Calculated properties

non-crystalline InGaZnO4, In atom (neighbours O at 2.05, 2.07, 2.21 and 2.25 Å; H at 1.84 Å; nearest metal In at 3.08 Å; 1.84 Å from the defect) at an O vacancy holding one H (charge +1; as H on metal; the missing O was bonded to 2 In and 1 Zn; nearest metals In at 2.0 Å, In at 2.2 Å, Zn at 2.6 Å, Ga at 3.4 Å and Ga at 3.6 Å)
functional: HSE06 on r²SCAN geometries
remark: such values missed their lab check, which had only other elements; a learned potential made the glass; includes a lasting rearrangement of the glass
¹¹⁵In C_Q: -240 MHz
quadrupolar asymmetry parameter η_Q: 0.74